Calculated properties

We ran r2SCAN + Boltzmann transport with a constant relaxation time on hexagonal BaGe3 (P6_3/mmc, No. 194) (r2SCAN lattice parameters and atomic positions) (remark: this method missed its lab check on Hall coefficients for a constant mean free path; so anisotropic that a polycrystal's value can lie far from the mean) and found that its ordinary RH (B ∥ a, B → 0, 295 K) is -0.738 ×10⁻¹⁰ m³/C, its initial slope dρ_H/dB of the ordinary Hall resistivity at 295 K for B ∥ c (negative if electron-like) is -24.1 ×10⁻¹⁰ m³/C and its ordinary RH at 295 K (low-field limit, directional average, negative if electron-like) is -8.53 ×10⁻¹⁰ m³/C. When a sodium dopant on a gallium site (NaGa) in GaN (charge 0, spin 1, about Cs symmetry, nucleus: Ga with 4 N at 1.93 to 1.94 Å, 1.94 Å from the atom with the most spin, mean of 2 alike, the lower in isotropic coupling's size of 2 such) is calculated with DD-PBE0 on HSE06 geometries (remark: the isotropic part lacks core polarization), the ⁶⁹Ga isotropic hyperfine coupling is -46.4 MHz and the anisotropic part (A∥ − a_iso)/2 of the ⁶⁹Ga hyperfine interaction is 0.59 MHz.